Simulation summary

We ran DFT-PBEsol on η-AuSn4 (Ccce) (remark: doubtful: the k-mesh, or the interpolation on it, may be too coarse) and found that its average DOS within approximately ±0.2 eV of the Fermi level is 0.423 states/eV per atom. We ran DFT-r2SCAN on CeAsSb (P4/nmm) (remark: doubtful) and found that its average DOS within approximately ±0.2 eV of the Fermi level is 0.586 states/eV per atom. When PbHgSeTe (P4mm) is calculated with rSCAN (remark: doubtful), the average DOS within approximately ±0.2 eV of the Fermi level is 0.411 states/eV per atom. We ran BEEF-vdW on CuTl$_{5}$ (P4/mmm) (on the lattice of CuIn5) (remark: doubtful) and found that its average DOS within approximately ±0.2 eV of the Fermi level is 0.482 states/eV per atom. We ran optB88-vdW on Ti$_{3}$GeO (Pm$\bar{3}$m) and found that its average DOS within approximately ±0.2 eV of the Fermi level is 1.312 states/eV per atom, its spin polarisation near the Fermi level is 6.30 % and its largest atomic spin magnetic moment is 0.500 μB. When Sr$_{2}$Pd$_{3}$AuBi$_{4}$ (P$\bar{4}$m2) is calculated with optB86b-vdW, the average DOS within approximately ±0.2 eV of the Fermi level is 0.435 states/eV per atom. When Mo5Ag3 (Cmm2) is calculated with MS0, the average DOS within approximately ±0.2 eV of the Fermi level is 0.659 states/eV per atom. We ran DFT (LDA) on CaOsFeP$_{2}$ (I$\bar{4}$m2) and found that its average DOS within approximately ±0.2 eV of the Fermi level is 0.398 states/eV per atom. We ran DFT-r2SCAN on Ag$_{5}$In$_{2}$Sn (I4/mmm) and found that its average DOS within approximately ±0.2 eV of the Fermi level is 0.312 states/eV per atom. We ran DFT-HSE06 on Hf$_{3}$BN$_{2}$ (Immm) and found that its average DOS within approximately ±0.2 eV of the Fermi level is 0.173 states/eV per atom. When niobium(IV) sulfide (R$\bar{3}$m) (-3% uniaxial strain along [11-20]) is calculated with HISS, the average DOS within approximately ±0.2 eV of the Fermi level is 0.442 states/eV per atom and the Fermi-surface average of v$_{F}$ is 5.976 10⁵ m/s. When URuGa (P-62m) is calculated with PBEsol+SOC, the average DOS within approximately ±0.2 eV of the Fermi level is 1.882 states/eV per atom, the largest atomic spin magnetic moment is 1.101 μB and the largest single-atom μ$_{orb}$ (magnitude) is 1.277 μB. We ran MS-PBEl on Ba$_{2}$TaGeO$_{6}$ (P4/mmm) and found that its average DOS within approximately ±0.2 eV of the Fermi level is 0.073 states/eV per atom. When PdNS$_{2}$F$_{6}$ (Cmmm) is calculated with HSE06+D3(BJ) (remark: doubtful: the k-mesh, or the interpolation on it, may be too coarse), the average DOS within approximately ±0.2 eV of the Fermi level is 0.064 states/eV per atom. We ran DFT-r2SCAN on YCoGa5 (P4/mmm) and found that its average DOS within approximately ±0.2 eV of the Fermi level is 0.252 states/eV per atom. When PtGe$_{3}$Ni$_{2}$Si$_{3}$ (Amm2) (at 8 GPa) is calculated with DFT (LDA) (remark: doubtful), the average DOS within approximately ±0.2 eV of the Fermi level is 0.374 states/eV per atom. When Nb$_{2}$AuAl (I4/mmm) is calculated with DFT-PBEsol, the average DOS within approximately ±0.2 eV of the Fermi level is 0.710 states/eV per atom, the Fermi-surface average of v$_{F}$ is 4.127 10⁵ m/s, the Voigt–Reuss–Hill shear modulus is 45.86 GPa, the modulus of elasticity (Hill average) is 126.8 GPa, the elastic constant C$_{11}$ is 208.1 GPa and the elastic constant C$_{12}$ is 200.7 GPa. We ran TM on Co$_{3}$NiAl$_{2}$ (Cm) and found that its average DOS within approximately ±0.2 eV of the Fermi level is 0.893 states/eV per atom, its spin polarisation near the Fermi level is -45.19 % and its largest atomic spin magnetic moment is 1.299 μB. We ran r²SCAN+SOC on HfZn$_{3}$Ga$_{3}$ (R$\bar{3}$m) (-1.5% biaxial strain in the (0001) plane, other dimensions held) and found that its average DOS within approximately ±0.2 eV of the Fermi level is 0.243 states/eV per atom, its strain energy is 6.467 meV/atom and its mean in-plane stress (negative in compression) is -4.078 GPa. We ran MS-B86bl on BaPbRu$_{2}$O$_{6}$ (P3m1) and found that its average DOS within approximately ±0.2 eV of the Fermi level is 0.680 states/eV per atom. We ran DFT-PBEsol on TaRuCu$_{4}$ (F$\bar{4}$3m) and found that its average DOS within approximately ±0.2 eV of the Fermi level is 0.633 states/eV per atom, its Voigt–Reuss–Hill shear modulus is 86.91 GPa, its modulus of elasticity (Hill average) is 231.1 GPa, its elastic constant C$_{11}$ is 370.0 GPa, its elastic constant C$_{12}$ is 154.4 GPa and its elastic constant C$_{44}$ is 75.21 GPa. We ran DFT-PBEsol on Ba$_{2}$Mn$_{2}$Rh$_{2}$As$_{3}$P (C2) and found that its average DOS within approximately ±0.2 eV of the Fermi level is 0.574 states/eV per atom. When La$_{3}$RhS$_{2}$ (I4/mmm) is calculated with r²SCAN+SOC (remark: doubtful), the average DOS within approximately ±0.2 eV of the Fermi level is 0.785 states/eV per atom. We ran DFT-HSE06 on LiYbCu$_{2}$P$_{2}$ (P$\bar{3}$m1) and found that its average DOS within approximately ±0.2 eV of the Fermi level is 0.373 states/eV per atom. When WV$_{4}$C$_{5}$ (P3m1) is calculated with DFT-PBEsol, the average DOS within approximately ±0.2 eV of the Fermi level is 0.621 states/eV per atom. We ran DFT-r2SCAN on IrSn$_{4}$ (Ccce) (+2% uniaxial strain along [001]) (remark: doubtful) and found that its average DOS within approximately ±0.2 eV of the Fermi level is 0.385 states/eV per atom and its strain energy is 3.778 meV/atom. When ZrTaSnSe$_{6}$ (Cm) is calculated with DFT-r2SCAN, the average DOS within approximately ±0.2 eV of the Fermi level is 0.238 states/eV per atom. We ran vdW-DF2 on SmSF (P4/nmm) and found that its average DOS within approximately ±0.2 eV of the Fermi level is 1.904 states/eV per atom, its spin polarisation near the Fermi level is 98.78 % and its largest atomic spin magnetic moment is 5.077 μB. When Pt$_{7}$Pd (Fm$\bar{3}$m) (at 12 GPa) is calculated with revTPSS, the average DOS within approximately ±0.2 eV of the Fermi level is 1.759 states/eV per atom. We ran TASK on YCuO$_{3}$ (Pm$\bar{3}$m) (on the lattice of LaCuO3) and found that its average DOS within approximately ±0.2 eV of the Fermi level is 0.207 states/eV per atom. We ran DFT-r2SCAN on TiMoTaC3 (P3m1) and found that its average DOS within approximately ±0.2 eV of the Fermi level is 0.388 states/eV per atom. When TiZr$_{2}$CrN$_{4}$ (R3m) is calculated with DFT-HSE06, the average DOS within approximately ±0.2 eV of the Fermi level is 0.203 states/eV per atom, the spin polarisation near the Fermi level is -23.77 % and the largest atomic spin magnetic moment is 2.533 μB.